Simulation summary

* silicon, substitutional Au atom complexed with a substitutional Al atom, net spin 2 μB at charge 0 and 1 μB at charge -1: HSE06 + one-dimensional multiphonon theory (remark: the spin is unsure; from an extrapolated curve; other routes probably dominate; such values missed their lab check badly, and real capture can be far faster) electron capture cross section by direct multiphonon emission at 300 K for the defect in charge state 0 6.1e-21 cm², electron capture cross section by direct multiphonon emission at 150 K for the defect in charge state 0 1.9e-23 cm², electron capture cross section by direct multiphonon emission at 450 K for the defect in charge state 0 1e-19 cm², direct multiphonon rate coefficient for electron capture at T = 300 K into the defect with initial charge q = 0 1.3e-13 cm³/s, thermal activation energy of σ_n near 300 K, electron capture at q = 0 0.20 eV, direct multiphonon hole capture cross-section at 300 K, charge state -1 3.8e-18 cm²
* β-silicon nitride, Ta substitutional on Si, net spin 0 μB at charge +1 and 1 μB at charge 0: HISS + one-dimensional multiphonon theory with HSE06 coupling (remark: from an extrapolated curve; other routes probably dominate; such values missed their lab check badly, and real capture can be far faster) electron capture cross section by direct multiphonon emission at 300 K for the defect in charge state +1 1.5e-24 cm²
* monoclinic HfO2 [P21/c], Zr on Hf's site next to a vacancy of O, on the O site with 3 Hf neighbours at a mean 2.08 Å, net spin 1 μB at charge +1 and 0 μB at charge 0, in a metastable form at charge 0: DD-r2SCAN + one-dimensional multiphonon theory with HSE06 coupling (remark: other routes probably dominate; such values missed their lab check badly, and real capture can be far faster) electron capture cross section by direct multiphonon emission at 300 K for the defect in charge state +1 3.2e-18 cm²
* gallium(III) nitride, N vacancy complexed with an In substitutional on Ga, net spin 0 μB at charge +1 and 1 μB at charge 0: HISS + one-dimensional multiphonon theory with HSE06 coupling (remark: the carrier changes its orbital on the way; from an extrapolated curve; other routes probably dominate; such values missed their lab check badly, and real capture can be far faster) electron capture cross section by direct multiphonon emission at 300 K for the defect in charge state +1 8.8e-16 cm²
* sapphire (aluminum oxide), Fe substitutional on Al, net spin 3 μB at charge +2 and 2 μB at charge +1: DD-r2SCAN + one-dimensional multiphonon theory with HSE06 coupling (remark: such values missed their lab check badly, and real capture can be far faster) direct multiphonon hole capture cross-section at 300 K, charge state +1 5.9e-20 cm²
* alpha-quartz silicon dioxide, Re substitutional on Si, net spin 1 μB at charge 0 and 2 μB at charge -1, in a metastable form at charge -1: HISS + one-dimensional multiphonon theory with HSE06 coupling (remark: from an extrapolated curve; other routes probably dominate; depends on where the coupling is taken; such values missed their lab check badly, and real capture can be far faster) electron capture cross section by direct multiphonon emission at 300 K for the defect in charge state 0 4.3e-19 cm²
* monoclinic IGZO [P2/m], Pt substitutional on Ga, with its cations ordered, net spin 0 μB at charge +1 and 1 μB at charge 0: r2SCAN + one-dimensional multiphonon theory with HSE06 coupling (remark: a lower electronic state was found; other routes probably dominate; such values missed their lab check badly, and real capture can be far faster) electron capture cross section by direct multiphonon emission at 300 K for the defect in charge state +1 2.9e-14 cm²
* 4H-silicon carbide, Mn substitutional on Si, on the hexagonal site of Si, net spin 2 μB at charge +1 and 3 μB at charge 0: HSE06 + one-dimensional multiphonon theory (remark: other routes probably dominate; such values missed their lab check badly, and real capture can be far faster) direct multiphonon hole capture cross-section at 300 K, charge state 0 3.1e-20 cm², direct multiphonon hole capture cross-section at 150 K, charge state 0 3.4e-20 cm², direct multiphonon hole capture cross-section at 450 K, charge state 0 4e-20 cm², direct multiphonon hole capture coefficient at 300 K for the defect in charge state 0 2.9e-13 cm³/s, activation energy of the hole capture cross section near 300 K for charge state 0 0.01 eV
* beta-gallium(III) oxide, C substitutional on O, on the O site with 3 Ga neighbours at a mean 1.87 Å, net spin 0 μB at charge +2 and 1 μB at charge +1, in a metastable form at charge +2: r2SCAN + one-dimensional multiphonon theory with HSE06 coupling (remark: one charge is never the lowest (negative U); a lower electronic state was found; other routes probably dominate; depends on where the coupling is taken; such values missed their lab check badly, and real capture can be far faster) electron capture cross section by direct multiphonon emission at 300 K for the defect in charge state +2 5.2e-16 cm²